Computed values

Ir(hfac)(CO)2* → Ir(CF3C(O)CC(CF3)O)(CO)2* + H* on Ir(111) with 23.0 B atoms nm⁻² preadsorbed, 1.61 nm² cell, hfac: hexafluoroacetylacetonate
functional: RPBE//rev-vdW-DF2
remark: the layer has a lower arrangement that the search missed; the surface itself rearranges; the layer rearranges into a higher form than its reference, and a lower one may exist; the search may have missed a lower arrangement of the layer
energy of the transition state relative to the gas-phase reactant: 1.07 eV
energy of the transition state less that on the clean surface, both relative to the gas: 0.14 eV

the aqueous cleavage of the Si-N bond of Si(CH2SiH3)(OH)2-NHSiH3 (a cluster model of SiCN) by HO2⁻ (keeping its O-O bond), 3 further explicit waters, etchant at 1 mol/L, associative path
functional: r2SCAN-D4/SMD//B3LYP-D4
remark: this method missed its lab check; the change with temperature is unreliable; ωB97M-V's Si-N barriers are far below those from measured etch rates
log10 of the Eyring rate per bond in s⁻¹ (80 °C, 1 mol/L of etchant): 4.8

the reaction CH3CH2I* → CH2CH2I* + H* on Ru(0001) precovered with 1.3 dmpd per nm², 1.59 nm² cell, dmpd: 2,4-dimethylpentadienyl
functional: harmonic transition-state theory on rev-vdW-DF2
remark: this method missed its lab check on clean surfaces' barriers; the saddle is mainly another motion than the bond's breaking; may be too fast, as any rise to the separated fragments isn't counted; a reactant or product has no intact minimum; further bonds break past the saddle
log10 of the forward rate constant in s⁻¹ (200 °C): 11.6
log10 of the forward rate constant in s⁻¹ (300 °C): 11.9
log10 of the forward rate constant in s⁻¹ (400 °C): 12.0

ZrC [Fm-3m], O trapped at a vacancy of Zr, O next to 5 Zr, host C displaced off the lattice sites
functional: r²SCAN
Bader charge of O: -1.41 e
Bader volume of O: 12.2 Å³

low-cristobalite SiO2(101) carrying 4.9 single (Q³) SiOH groups per 100 Å², reaction O-SiH2(NEt2)* + NH2 → O-SiH2(NEtCHMe)* + NH3 (hydrogen abstraction by a radical; following O-H* + SiH2(NEt2)2 → O-SiH2(NEt2)* + HNEt2; the grafted Si is bonded to one O of the surface), in-plane supercell area of 1.63 nm²
functional: rev-vdW-DF2//r2SCAN+rVV10
remark: not checked against measurements
adsorption energy before reaction (negative if bound): -0.38 eV

wurtzite aluminum nitride, H–O complex (H_i–O_N), overall spin moment 1 μB when the defect charge is +1, 0 μB when it is 0
functional: DD-r2SCAN + one-dimensional multiphonon theory with HSE06 coupling
remark: one charge is never the lowest (negative U); other routes probably dominate; such values missed their lab check badly, and real capture can be far faster
direct multiphonon capture cross-section at 300 K (electron capture at charge +1): 2.2e-23 cm²

pristine tantalum (110) substrate, W atom (in ClW; bonded to Cl, and to 4 Ta of the surface) of reacted WCl5 (split into ClW (on Ta) and 4 × Cl (on Ta)), θ = 0.81 nm⁻²
functional: r2SCAN on r2SCAN+rVV10 geometries
remark: other products may be lower
Bader charge of W (ground state): -0.06 e
Bader charge of W (with the core hole, counting its charge): -0.50 e
adsorbate's gain of Bader electrons with the core hole (which overstates the charge transfer): 1.38

isolated slab with 6 metal-atom layers built from bulk ferroelectric Pca21 ZrO2 in the (101) orientation, polar axis along c, 3 H2O adsorbed on each surface and 1 H⁺ transferred from the positive to the negative surface per 37 Å² cell
functional: r2SCAN+rVV10
remark: not checked against measurements
energy relative to the bulk monoclinic (P21/c) phase and free H2O at 0 K: -6.5 meV per cation

ordinary Si–Si bond with 2 extra H atoms near the interface of Si4O5N2 with Si(001), within non-crystalline Si4O5N2, 0.1 Å from interface no. 2
functional: TASK
remark: one site in one model; shallow levels aren't counted
stable charge across the gap of Si: 0.00 e

4H polytype of SiC (P6₃mc) in which beryllium occupies 1.56% of the carbon sites (7.6×10²⁰ dopants per cm³), neutral dopants periodically arranged on quasi-cubic sites (4 Si neighbors, symmetry 3m), undoped lattice constants from r2SCAN, SOC omitted
functional: r²SCAN
remark: not checked against measurements; another form is close in energy, and other methods may prefer it; the valence band edge is ill-defined
calculated mean energy of the majority-spin impurity band in the gap (above the valence band edge): 0.46 eV
calculated bottom of the majority-spin impurity band in the gap (above the valence band edge): 0.11 eV
calculated top of the majority-spin impurity band in the gap (above the valence band edge): 0.76 eV
filling of the majority-spin impurity band in the gap: 100 %
share on Be of the majority-spin impurity band in the gap: 24 %
share on Be's neighbors of the majority-spin impurity band in the gap: 25 %

β-Si3N4(0001) surface with 6.0 OH/nm² and 6.0 NH/nm², ordered monolayer of the silanetriol C12H25F3O3Si (O-H* + R-Si(OH)3 → O-Si(OH)2R* + H2O, R = 12,12,12-trifluorododecyl)
functional: BEEF-vdW on rev-vdW-DF2 geometries
remark: this kind of calculation missed its lab check; the silanes aren't cross-linked
packing density with the lowest energy per molecule (out of 2 and 4): 2.00 molecules/nm²

indium zinc oxide (amorphous, 1 In per 1 Zn), hydroxyl's O at interstitial H (charge -1; with two electrons trapped on metals)
functional: LAK ΔSCF on r2SCAN geometries
remark: a learned potential made the glass; without the cell's charged background, about 0.2 eV higher per unit of positive charge; most sites may ionize in a larger cell; some sites aren't minima in HSE06; most sites include a lasting rearrangement of the glass; most sites are probably less stable than at charge +1
core-level O 1s binding-energy shift (relative to its element's mean in the defect-free film, mean over 30 sites): 1.18 eV
core-level O 1s binding-energy shift (relative to its element's mean in the defect-free film, lowest of 30 sites): 0.19 eV
core-level O 1s binding-energy shift (relative to its element's mean in the defect-free film, highest of 30 sites): 1.93 eV
core-level O 1s binding-energy shift (relative to its element's mean in the defect-free film, mean over the 4 sites where it's bonded to 2 In): 1.10 eV
core-level O 1s binding-energy shift (relative to its element's mean in the defect-free film, mean over the 8 sites where it's bonded to 2 In and 1 Zn): 1.21 eV
core-level O 1s binding-energy shift (relative to its element's mean in the defect-free film, mean over the 7 sites where it's bonded to 3 In): 1.47 eV

zinc blende gallium arsenide, Si–N complex (SiGa–NAs), charge 0, spin 1/2, about Cs symmetry, nucleus: Ga with 4 As at 2.44 to 2.51 Å, 4.3 Å from the atom with the most spin, mean of 2 alike
functional: PBEsol on HSE06 geometries
remark: this charge is never the stable one; probably depends on the cell's size; rough, as it's sensitive to the k-mesh; the isotropic part lacks core polarization
isotropic ⁶⁹Ga hyperfine coupling a: 197 MHz
axial ⁶⁹Ga hyperfine coupling b (A∥ = a + 2b): 3.73 MHz

tetragonal (P42/nmc) ZrO2 with uncompensated O vacancies on 1.56% of the O sites, epitaxially constrained to the polar phase's 0% biaxially strained (001) plane, in its own most stable orientation, Zr32O63 cell
functional: r²SCAN
remark: the same calculation in r2SCAN+rVV10 missed its lab check
energy relative to the polar Pca21 film: 32.1 meV per formula unit

a single Zr adatom at a B step (with a triangular microfacet) of Pt(111)
functional: RPBE
remark: the same calculation in r2SCAN+rVV10 missed its lab check on barriers; the adatom is metastable, as it's lower once it enters or rearranges the surface; the program warned about an electronic state
hopping barrier along the step's foot: 0.507 eV
barrier for descending the step by a hop, from its upper edge: 0.548 eV
barrier for descending the step by exchange, from its upper edge: 0.046 eV
Ehrlich-Schwoebel barrier by exchange (descent saddle less terrace saddle): 0.315 eV

MoO2I2* → MoO2I* + I* on Mo(110) precovered with 5.3 I/nm², in-plane cell area 1.12 nm²
functional: harmonic transition-state theory on rev-vdW-DF2
remark: this method missed its lab check on clean surfaces' barriers; the layer rearranges into a higher form than its reference, and a lower one may exist; no saddle, and the path may rise further; may be too fast, as any rise to the separated fragments isn't counted
log10 of the forward rate constant in s⁻¹ (200 °C): 6.3
log10 of the forward rate constant in s⁻¹ (300 °C): 7.4
log10 of the forward rate constant in s⁻¹ (400 °C): 8.1
log10 of the reaction probability per collision from the gas (300 °C, if the layer doesn't block it): 0.0

bixbyite yttrium oxide, yttrium–oxygen divacancy (VY–VO), charge -2, spin 1/2, on the Y site with 6 O at a mean 2.28 Å, about C1 symmetry, nucleus: O with 4 Y at 2.23 to 2.38 Å, 2.25 Å from the atom with the most spin
functional: PBEsol on HSE06 geometries
remark: the sign means little, as η is near 1
quadrupole coupling eQVzz/h of ¹⁷O: -0.79 MHz

polar orthorhombic (Pca21) HfO2 with Ca on 6.25% of the cation sites and compensating vacancies on 3.12% of the O sites, on a (001) polar-phase template at +2% epitaxial strain, in its own energetically favored orientation, one Hf30Ca2O62 quasirandom configuration
functional: DFT-LDA
remark: not checked against measurements
shortest edge of the pseudocubic cell: 4.925 Å
middle edge of the pseudocubic cell: 5.080 Å
longest edge of the pseudocubic cell: 5.294 Å

α-gallium nitride, Be interstitial (Be_i), C3v-symmetric defect, net charge +2
functional: r²SCAN
mean distance from Be to 3 N neighbours (for the defect's Be): 1.679 Å
net spin moment: 0 μB

Ga vacancy near the pseudomorphic Al0.25Ga0.75N/GaN(0001) interface, 1.6 Å into Al0.25Ga0.75N from interface 1, Ga-face (0001) GaN against Al0.25Ga0.75N, site bonded to 4 N
functional: r²SCAN
remark: one site in one model; a metastable level in HSE06; the defect moves or rebonds away from this site; the same calculation in HSE06 missed its lab check
transition level above valence band of GaN (+3/+2): 0.39 eV

Ni_3 cluster on 1L-MoTe2, lowest-lying isomer found, unreacted with the support
functional: r2SCAN+rVV10
remark: this method missed its lab check; an atom lies within the surface; includes the cost of raising sunken adatoms to the surface; rests on an intact structure that is metastable against reacting with the surface; the flat form isn't level
binding energy per atom against isolated adatoms (positive if bound): -0.20 eV
energy to detach one atom as an isolated adatom: 0.15 eV

amorphous In-Ga oxide (In:Ga = 1:2), In atom (with a share of the trapped electrons; neighbours O at 2.12, 2.14, 2.14, 2.15 and 2.40 Å; nearest metal Ga at 2.68 Å; 2.22 Å from the defect) at an O vacancy (charge 0; the missing O was bonded to 1 In and 2 Ga; nearest metals Ga at 1.2 Å, In at 2.2 Å, Ga at 2.6 Å, Ga at 2.8 Å and Ga at 3.5 Å)
functional: r²SCAN
remark: not checked against measurements; a learned potential made the glass; with the core hole its sign may differ
initial-state In 1s binding-energy shift (relative to its element's mean in the defect-free film): -0.46 eV
initial-state In 1s binding-energy shift (relative to the same atom without the defect): 0.19 eV

a-HfO2 (6.7 OH/nm²), N atom (in C6H19AlN3; bonded to H, 2 C and Al; donating an H bond to O) of reacted Al(NMe2)3 (turned into C6H19AlN3 (with H from the slab, on Hf and O)), θ = 0.84 nm⁻²
functional: r2SCAN ΔSCF on r2SCAN+rVV10 geometries
remark: its lab check passed, but had no case like this; one small patch, and a learned potential made the glass; other products may be lower
core-level N 1s binding energy (from the vacuum level of the adsorbate-free surface, calibrated to one measured line): 405.29 eV

SiH2I2* → SiH2I* + I* on Ru/Si-terminated CsCl-type RuSi(110) with 14.4 Si/nm² preadsorbed, in-plane cell area 0.97 nm²
functional: harmonic transition-state theory on RPBE//rev-vdW-DF2
remark: the surface itself rearranges
log10 of the backward rate constant in s⁻¹ (300 °C, per site at unit coverages): -1.1

clean NiSi(010) (Pnma setting, b the shortest axis), O atom (bonded to S, and to Si of the surface; one of 2 alike) of intact adsorbed SO2, θ = 0.89 nm⁻²
functional: PBEsol ΔSCF on r2SCAN+rVV10 geometries
remark: not checked against measurements; the thin slab distorts; the surface is metastable, as it has a lower form
core-level O 1s binding-energy shift (relative to O bonded to S in gaseous SO2, after adding the adsorbate-free surface's work function): -3.50 eV

amorphous mixed oxide of indium, gallium and zinc in the atomic proportions 3:1:2, In atom (bonded to 6 O; 3.78 Å from the defect) at two interstitial H from a split H2 (charge 0; as one H on metal and a hydroxyl; the metals nearest to either H are Zn at 1.6 Å, Zn at 1.9 Å, Ga at 2.3 Å, Zn at 2.5 Å and In at 2.7 Å)
functional: r²SCAN
remark: such values missed their lab check, which had only other elements; a learned potential made the glass; includes a lasting rearrangement of the glass
quadrupole coupling C_Q of ¹¹⁵In: -125 MHz
field-gradient asymmetry η: 0.74

oxidation of the Si-Si linkage in Si(SiH3)F2-SiH3 (a molecular model of silicon) in aqueous media with H2O2 as the oxidant, 1 extra explicit H2O, 1 M etchant, multistep oxidation
functional: DLPNO-CCSD(T)/CBS//B3LYP-D4 plus ωB97M-V/SMD solvation
remark: this method missed its lab check; a structure keeps a stray imaginary mode
Gibbs energy of the third transition state relative to the separated reactants (Si-O forms, Si-Si breaks, O-O breaks and H transfer, 25 °C): 86.5 kJ/mol

amorphous mixed oxide of indium, gallium and zinc in the atomic proportions 3:1:1, Ga atom (bonded to 6 O; 2.62 Å from the defect) at interstitial H (charge +1; as a hydroxyl; nearest metals Ga at 2.4 Å, In at 2.6 Å, Ga at 2.6 Å, In at 2.9 Å and In at 2.9 Å)
functional: LAK on r2SCAN geometries
remark: such values missed their lab check; a learned potential made the glass; the sign means little, as η is near 1
quadrupole coupling C_Q of ⁷¹Ga: -16.5 MHz

polar orthorhombic (Pca21) Hf0.25Zr0.75O2 with Ba on 3.12% of the cation sites and compensating vacancies on 1.56% of the O sites, zero pressure, one Zr24Hf7BaO63 SQS
functional: DFT-LDA
remark: not checked against measurements
Hill bulk modulus: 209 GPa
Hill shear modulus: 104 GPa

intermediate of the gas-phase ligand exchange Rh(EtCp)(CO)2 + AlH3 → RhH(CO)2 + AlH2(EtCp), singlet state, old and new bonds both present
functional: ωB97X-D3(BJ)
Rh-C distance (bond that the reaction breaks): 2.29 Å
Rh-C Mayer bond order (bond that the reaction breaks): 0.68
Al-H distance (bond that the reaction breaks): 1.78 Å
Al-H Mayer bond order (bond that the reaction breaks): 0.36
Rh-H distance (bond that the reaction forms): 1.65 Å
Rh-H Mayer bond order (bond that the reaction forms): 0.56

indium gallium oxide (amorphous, 1 In per 5 Ga), O atom (bonded to 1 In and 2 Ga; 2.80 Å from the defect) at an O vacancy holding one H (charge +1; as H on metal; the missing O was bonded to 3 Ga; nearest metals Ga at 1.9 Å, Ga at 2.1 Å, Ga at 2.4 Å, Ga at 3.4 Å and Ga at 3.6 Å)
functional: r²SCAN
remark: not checked against measurements; a learned potential made the glass; includes a lasting rearrangement of the glass; without the cell's charged background, about 0.2 eV higher per unit of positive charge; with the core hole its sign may differ
initial-state O 1s binding-energy shift (relative to its element's mean in the defect-free film): -0.18 eV
initial-state O 1s binding-energy shift (relative to the same atom without the defect): 0.01 eV

an extra Cu atom in amorphous W4N, relaxed from the largest voids, mean over sites
functional: RPBE on r2SCAN geometries
remark: the same calculation in r2SCAN missed its lab check; a learned potential made the glass; an estimate, as the glass settled further at some sites; single hops understate the barrier to diffusion
solution energy at the easiest hop's saddle (against bulk Cu): 2.75 eV